First-principles data

CaSnO2S in P4mm was studied in rMS-RPBEl (remark: doubtful), where its hole mass (harmonic mean over directions) equals 1.236 m_e.

Within GGA-PBEsol, MgCdZn2TeS3 in Cm is found to have a hole mass (harmonic mean over directions) of 0.296 m_e, a shear modulus (Hill average) of 21.80 GPa, a Young's modulus (Hill average) of 58.27 GPa, a highest zone-centre vibration of the computed cell of 315.0 cm⁻¹, an energy of mixing from MgCdZn2S4 and MgCdZn2Te4 in the Cm structure of 32.44 meV/atom and a Poisson's ratio (Hill average) of 0.336.

LiLuNiSn in F-43m was studied in DFT-LDA, where its hole mass (harmonic mean over directions) equals 0.294 m_e, its shear modulus (Hill average) equals 72.77 GPa, its Young's modulus (Hill average) equals 177.5 GPa, its elastic constant C11 equals 183.9 GPa and its elastic constant C12 equals 66.13 GPa.

CaLa2HfO6 in R3 was studied in GGA-PBEsol, where its hole mass (harmonic mean over directions) equals 2.137 m_e, its shear modulus (Hill average) equals 56.98 GPa, its Young's modulus (Hill average) equals 146.5 GPa, its elastic constant C11 equals 240.1 GPa and its elastic constant C12 equals 119.0 GPa.

Sr2Ge in Fm-3m was studied in AM05, where its hole mass (harmonic mean over directions) equals 0.547 m_e, its shear modulus (Hill average) equals 16.19 GPa, its Young's modulus (Hill average) equals 41.02 GPa, its elastic constant C11 equals 66.80 GPa and its elastic constant C12 equals 10.63 GPa.

Ba4SbTe2Br in I4/mmm was studied in r²SCAN, where its hole mass (harmonic mean over directions) equals 0.424 m_e.

ZnInAlSeS3 in P1 was studied in r²SCAN (remark: doubtful), where its hole mass (harmonic mean over directions) equals 1.197 m_e.

Within DFT-LDA, Ge2SSe3 in C2 is found to have a hole mass (harmonic mean over directions) of 0.372 m_e.

Within r2SCAN+D3(BJ), YBi3S4Se2 in Pm is found to have a hole mass (harmonic mean over directions) of 0.518 m_e, a highest zone-centre vibration of the computed cell of 265.4 cm⁻¹ and an energy of mixing from Bi2S2Se and Y2S2Se in the R-3m structure of 1.194 meV/atom.

Within DFT-LDA, Pt3S4O2 in R3 is found to have a hole mass (harmonic mean over directions) of 0.981 m_e.

Within AK13, Ba4Hf3PbO12 in P4/mmm is found to have a hole mass (harmonic mean over directions) of 0.646 m_e.

Within HLE17, AgGaP2S6 in C2 (remark: doubtful) is found to have a hole mass (harmonic mean over directions) of 1.036 m_e.

LuSeCl in F-43m was studied in GGA-PBEsol, where its hole mass (harmonic mean over directions) equals 0.576 m_e, its shear modulus (Hill average) equals 18.13 GPa, its Young's modulus (Hill average) equals 50.04 GPa, its elastic constant C11 equals 156.3 GPa and its elastic constant C12 equals 25.90 GPa.

Within SCAN+rVV10, TaRuBi in F-43m is found to have a hole mass (harmonic mean over directions) of 0.613 m_e.

CuAgCdGeS2Te2 in C2 was studied in mBJ (remark: doubtful), where its hole mass (harmonic mean over directions) equals 0.618 m_e.

Within rev-vdW-DF2, Li4NCl in R-3m (+1% biaxial strain in the (0001) plane, other dimensions held) (remark: doubtful) is found to have a hole mass (harmonic mean over directions) of 0.959 m_e.

Cu2CdSiO4 in C2/m was studied in GGA-PBEsol (remark: doubtful), where its hole mass (harmonic mean over directions) equals 1.883 m_e.

Be2SnGeAs4 in I-4 was studied in GLLB-SC, where its hole mass (harmonic mean over directions) equals 0.187 m_e.

BeMg3SeTeS2 in Cm was studied in GGA-PBEsol, where its hole mass (harmonic mean over directions) equals 0.563 m_e, its shear modulus (Hill average) equals 18.74 GPa, its Young's modulus (Hill average) equals 50.38 GPa, its highest zone-centre vibration of the computed cell equals 497.4 cm⁻¹, its energy of mixing from BeMg3SeTe3 and BeMg3SeS3 in the Cm structure equals -29.24 meV/atom and its Poisson's ratio (Hill average) equals 0.345.

Pb6SiO8 in F-43m was studied in GGA-PBEsol, where its hole mass (harmonic mean over directions) equals 2.102 m_e, its shear modulus (Hill average) equals 21.54 GPa, its Young's modulus (Hill average) equals 53.93 GPa, its elastic constant C11 equals 56.17 GPa and its elastic constant C12 equals 26.28 GPa.

Within r²SCAN, KNaLiVTe4 in I-4 is found to have a hole mass (harmonic mean over directions) of 0.862 m_e.

BaCaZnBiAs in Cmc21 was studied in r²SCAN (remark: doubtful: the gap is so narrow that the bands may be inverted), where its hole mass (harmonic mean over directions) equals 0.234 m_e.

GePbN2O in Cm was studied in HLE17 (remark: doubtful), where its hole mass (harmonic mean over directions) equals 3.133 m_e.

Ca2MgH6 in P-3m1 was studied in SCAN, where its hole mass (harmonic mean over directions) equals 0.420 m_e.

Within HSE06+D3(BJ), Sn3S4Se2 in C2/m (remark: doubtful) is found to have a hole mass (harmonic mean over directions) of 0.447 m_e.

Within TASK, Al3AsSb2 in Pmm2 is found to have a hole mass (harmonic mean over directions) of 0.306 m_e.

CsKCd2SPo2 in Cm was studied in TM, where its hole mass (harmonic mean over directions) equals 0.365 m_e.

YPb2NbO6 in C2/m was studied in MGGAC, where its hole mass (harmonic mean over directions) equals 0.746 m_e.

KGeP in P6_3mc was studied in TASK, where its hole mass (harmonic mean over directions) equals 0.701 m_e.

potassium tetrachloropalladate(II) (K2PdCl4) in P4/mmm was studied in optB88-vdW (remark: doubtful), where its hole mass (harmonic mean over directions) equals 2.552 m_e.

Sr2PdPtO6 in P312 was studied in r2SCAN+D3(BJ), where its hole mass (harmonic mean over directions) equals 2.500 m_e, its highest zone-centre vibration of the computed cell equals 633.0 cm⁻¹ and its energy of mixing from SrPdO3 and SrPtO3 in the P6322 structure equals -2.041 meV/atom.

Ca2HfZrO6 in C2/m was studied in r²SCAN, where its hole mass (harmonic mean over directions) equals 0.963 m_e, its highest zone-centre vibration of the computed cell equals 731.0 cm⁻¹ and its energy of mixing from CaZrO3 and CaHfO3 in the Cmcm structure equals 0.330 meV/atom.